Q: What does r2SCAN give for BaAcScHfO6 [P21]?
A: The mass density is 7.98 g/cc, the formation energy with respect to competing phases is 5 meV/atom and the energy of cohesion is 7.03 eV per atom.

Task: estimate the HSE06 result for Sr2Pb3F10 [R-3m].
Answer: calculated bandgap 6.0 eV

Q: What does r2SCANh give for Zn₃MoN₄ [No. 121]?
A: The magnetization M is 0.0 μB per atom.

Task: estimate the r2SCAN+rVV10 result for TlSnSbSe₃ [No. 173].
Answer: calculated direct gap Eg^dir 0.84 eV